Simulation summary

## interstitial H near the interface of Al2SiO5 on GaN(0001), 2.3 Å into the amorphous Al2SiO5 from interface 2, the N face, (000-1), of GaN against Al2SiO5, bonded to 2 O at charge +1, bonded to 1 Al at charge -1
r2SCAN results
remark: one site in one model; a metastable level in HSE06; the H stays a proton, with its electrons on the stack's own atoms; the same calculation in HSE06 missed its lab check
defect transition level (0/-1) above EV of GaN: 0.51 eV

## sapphire (aluminum(III) oxide), N at the O position neighboring Mg at the Al position (NO–MgAl), charge +1, spin 1/2, about C1 symmetry, nucleus: Al with 5 O at 1.86 to 1.96 Å and 1 N at 2.06 Å, 2.06 Å from the atom with the most spin
PBEsol on HSE06 geometries results
aluminum-27 nuclear quadrupole coupling eQV_zz/h: 3.83 MHz
net unpaired spin inside the atomic Voronoi polyhedron: -0.001 electrons

## amorphous In-Ga-Zn oxide (In:Ga:Zn = 1:2:1), O atom (bonded to 2 Ga and 1 Zn; 3.34 Å from the defect) at an O vacancy (charge 0; the missing O was bonded to 1 In, 1 Ga and 1 Zn; nearest metals Ga at 1.6 Å, Zn at 1.8 Å, In at 2.5 Å, Zn at 3.2 Å and Ga at 3.3 Å)
HSE06 on r²SCAN geometries results
remark: such values missed their lab check; a learned potential made the glass
electric quadrupole coupling constant C_Q of the O-17 nucleus: 4.86 MHz

## ordered Hf0.5Zr0.5O2 (P-1, #2), Pt at the Hf position (PtHf), alloy with ordered site occupancies
r²SCAN with HSE06 band edges results
remark: the carriers may be the host's own; a charge may not be stable
highest stable charge state: 2 e

## Mo atom inserted into amorphous Zn2SiO4, charge state +3, averaged over cells
PBEsol on r²SCAN geometries results
remark: not checked against measurements; a learned potential made the glass
effective migration barrier over 10 Å, measured from the lowest site: 2.98 eV

## ZrAl3 (zirconium trialuminide) (I4/mmm, #139), D0₂₃ structure, uniaxial tension along [001], all other stresses relaxed
RPBE results
remark: past the first instability in r2SCAN
true tensile stress at 15% strain: 18.2 GPa
true tensile stress at 17.5% strain: 18.9 GPa
true tensile stress at 20% strain: 18.7 GPa
true tensile stress at 22.5% strain: 17.1 GPa

## amorphous In-Ga-Zn oxide (In:Ga:Zn = 1:4:1), O atom (bonded to 1 In, 1 Ga and 1 Zn; 3.35 Å from the defect) at interstitial H (charge -1; as a hydroxyl; nearest metals Ga at 2.4 Å, Ga at 2.4 Å, Ga at 2.5 Å, In at 2.6 Å and Ga at 2.8 Å)
r2SCAN results
remark: such values missed their lab check; a learned potential made the glass; metals trap two of the electrons, and in HSE06 such forms are almost never as stable as charge +1; includes a lasting rearrangement of the glass
electric quadrupole coupling constant C_Q of the O-17 nucleus: 3.28 MHz
quadrupole asymmetry parameter η: 0.73

## rutile TiO2 (P42/mnm), Cr on Ti's site, charge 0, spin 1, about C2 symmetry, nucleus: O with 2 Ti at 1.90 to 1.91 Å and 1 Cr at 2.08 Å, 2.08 Å from the atom with the most spin
DD-PBE0 on HSE06 geometries results
isotropic hyperfine interaction with the oxygen-17 nucleus: 1.60 MHz
¹⁷O anisotropic HFCC A_aniso (A∥ = A_iso + 2A_aniso): 0.59 MHz
quadrupolar coupling constant χ of oxygen-17: -2.25 MHz
net unpaired spin inside the atomic Voronoi polyhedron: -0.004 electrons

## α-cristobalite SiO2(101) with 4.9 single silanols per nm², band of the bend of OH bonded to Si (mixed with the Si-O stretch of OH bonded to Si; motion of the slab's own bonds; the 3rd highest in wavenumber of 3 such; 3 modes per cell) at the reacting site after the step O-H* + RuCpEt(CO)2 → O-Ru(C5H5)(CO)2* + C2H6, 1.6 nm² cell
r²SCAN+rVV10 results
remark: such values missed their lab check in r2SCAN+rVV10; the product may have lower forms
intensity-weighted mean harmonic frequency: 893 cm⁻¹

## W2C (P-31m), interstitial N, N takes a site of C and pushes that atom out, under 1 bar each of NH3 and H2, if no compound forms
RPBE on rescaled r²SCAN geometries results
remark: not checked against measurements; the lowest interstitial has a host atom off its site, which may take a high barrier to reach; in the undisturbed crystal it would dissolve less, bind to vacancies more strongly and perhaps move faster
log10 of the equilibrium concentration of dissolved N in atoms per host atom at 100 °C: -25.0
log10 of the equilibrium concentration of dissolved N in atoms per host atom at 400 °C: -13.2
log10 of the equilibrium concentration of dissolved N in atoms per host atom at 800 °C: -7.6

## tantalum in place of an zirconium atom in amorphous ZrB2, mean value over the sites sampled
r2SCAN results
remark: a learned potential made the glass
Bader partial charge of tantalum: 1.19 e
QTAIM atomic volume of Ta: 14.8 Å³
local moment on the Ta atom: 0 μB
first-neighbour distance of the Ta atom: 2.32 Å

## diffusion of the pair of substitutional Cl and a vacancy on Ni sites in bulk MnP-type NiSi
RPBE results
remark: not checked against measurements; the defect's lowest form includes an antisite, and might come apart
energy barrier for migration: 2.01 eV

## exit-channel complex of the protolysis InHF2(g) + H2(g) → InH2F(g) + HF(g), total electron spin 0
ωB97X-D3(BJ) results
molar entropy at 298 K and 1 bar referenced to the isolated reactants: -109.1 J/(mol K)
d(F–H) of the additional bond between the reactants: 1.37 Å
F–H Mayer BO (additional inter-reactant bond): 0.26
net charge of the first reactant fragment from Hirshfeld population analysis: -0.04 e

## a-GaZnO (Ga:Zn = 2:1), O atom (neighbours Ga at 1.85 Å (which has 4 O), Ga at 1.92 Å (4 O), Zn at 1.95 Å (3 O); 1.98 Å from the defect) at an O vacancy (charge +2; the missing O was bonded to 2 Ga and 1 Zn; nearest metals Ga at 2.3 Å, Zn at 2.3 Å, Ga at 2.4 Å, Ga at 3.1 Å and Ga at 3.4 Å), 1 eV broadening, energies calibrated against the measured ZnO peak
r²SCAN with a full core hole results
remark: not checked against measurements; a learned potential made the glass
absolute height of the 1st of 3 peaks in the oxygen K-edge absorption spectrum: 1.30 Mb
oxygen K-edge photoabsorption cross section at peak 2 of 3: 0.96 Mb
O K-edge XAS peak height (absolute cross section, 3rd of 3 peaks): 0.56 Mb

## monoclinic ZrO2 (P21/c), Ga on Zr's site next to Ta on Zr's site, charge -1, spin 1/2, about C1 symmetry, nucleus: O with 1 Ta at 2.02 Å and 2 Zr at 2.11 to 2.15 Å, 2.02 Å from the atom with the most spin
PBEsol on HSE06 geometries results
isotropic hyperfine interaction with the oxygen-17 nucleus: 2.74 MHz
¹⁷O anisotropic HFCC A_aniso (A∥ = A_iso + 2A_aniso): -2.22 MHz
quadrupolar coupling constant χ of oxygen-17: -1.36 MHz
net unpaired spin inside the atomic Voronoi polyhedron: 0.022 electrons

## amorphous multicomponent oxide with In, Ga and Zn cations in a mole ratio of 3:1:1, O atom (bonded to 3 In and 1 Zn; 3.41 Å from the defect) at interstitial H (charge +1; as a hydroxyl; nearest metals In at 2.5 Å, Ga at 2.6 Å, Zn at 2.6 Å, In at 2.6 Å and In at 2.7 Å)
HSE06 on r²SCAN geometries results
remark: such values missed their lab check; a learned potential made the glass
electric quadrupole coupling constant C_Q of the O-17 nucleus: 2.80 MHz

## a parallel bilayer of GaSe in AbbA AbbA stacking, at -4% biaxial strain, sites lettered from the bottom, anions in capitals
r²SCAN+rVV10 results
remark: not checked against measurements
E_rel (reference: AbbA BccB stacking): 56.00 meV per unit cell
interlayer gap Δz between the interfacial atomic planes: 3.934 Å

## bare AlN(11-20), reaction Si2H6(g) → SiH3* + SiH3* (dissociative adsorption; SiH3 goes to the N atom and SiH3 to the Al atom) at two bonded surface atoms (bare Al and bare N), A_cell = 1.07 nm²
r²SCAN+rVV10 results
change in the supercell dipole moment along the outward surface normal from the pre-reaction surface to the TS: -0.08 e Å
change in the cell's outward dipole with the products adsorbed, from the surface before the step: -0.01 e Å

## Si3H8 adsorbed on Si-terminated PtSi(011) (axes b < a < c) precovered with 6.3 Cl per nm², 1.58 nm² cell
optB88-vdW//rev-vdW-DF2 results
remark: the same calculation in rev-vdW-DF2 missed its lab check on clean surfaces
chemisorption or physisorption energy (negative if bound): -0.52 eV
coverage-induced change in adsorption energy from the clean surface (positive if weaker): 0.07 eV

## product complex of the gas-phase reaction Mo(N(CH3)2)4 + SiH(NH2)3 → MoH(N(CH3)2)3 + Si(NH2)3(N(CH3)2), singlet; second reactant: a molecular model of a hydride on nitride; surface modeled: silicon nitride
r²SCAN-D4//ωB97X-D3(BJ) results
remark: not checked against measurements
enthalpy minus the summed enthalpies of the isolated reactants, all at 298 K: -16.8 kJ mol⁻¹

## bare Co(0001) substrate, ordered monolayer of the carboxylic acid C19H38O2 (R-COOH → RCOO* + ½ H2, R = octadecyl), coverage 3.81 molecules nm⁻², 1 per surface cell
BEEF-vdW on rev-vdW-DF2 geometries results
remark: not checked against measurements; uncertain by about 0.2 μB
adsorbate-induced shift in the spin moment of the FM slab: 0.0 μB per molecule

## a-GaZnO (Ga:Zn = 1:5), O atom (of a hydroxyl; neighbours Zn at 1.92 Å (which has 4 O), Zn at 1.95 Å (4 O); H at 0.991 Å; 0.99 Å from the defect) at interstitial H (charge +1; as a hydroxyl; nearest metals Zn at 2.5 Å, Zn at 2.5 Å, Zn at 2.6 Å, Zn at 2.8 Å and Zn at 2.9 Å)
LAK with a full core hole on r²SCAN geometries results
remark: such values missed their lab check; a learned potential made the glass; includes a lasting rearrangement of the glass
shift in the O K-edge absorption threshold with respect to the same atom without the defect: 1.85 eV
defect-induced shift of the same atom's O K-edge absorption centroid: 0.92 eV

## amorphous multicomponent oxide with In, Ga and Zn cations in a mole ratio of 1:3:2, Ga atom (bonded to 4 O; 3.90 Å from the defect) at an O vacancy holding two H (charge +2; as one H on metal and a hydroxyl; the missing O was bonded to 1 Ga and 3 Zn; nearest metals Zn at 1.8 Å, Zn at 1.9 Å, Ga at 2.2 Å, Zn at 2.9 Å and Ga at 3.3 Å)
r2SCAN results
remark: such values missed their lab check; a learned potential made the glass
⁷¹Ga quadrupole coupling C_Q (eQV_zz/h): 12.7 MHz
quadrupole asymmetry parameter η: 0.46

## Ti2N (dititanium nitride) (P4_2/mnm, #136), V_N–Cl complex, Cl coordinated by 6 Ti
PBEsol on rescaled r²SCAN geometries results
remark: not checked against measurements; the lowest interstitial has a host atom off its site, which may take a high barrier to reach; in the undisturbed crystal it would dissolve less, bind to vacancies more strongly and perhaps move faster
ZPE-uncorrected E_bind(Cl_i–vacancy) with attraction taken as positive: 2.01 eV
trapping energy of interstitial chlorine at the vacancy (positive if trapping is favourable, including r2SCAN zero-point energy): 2.01 eV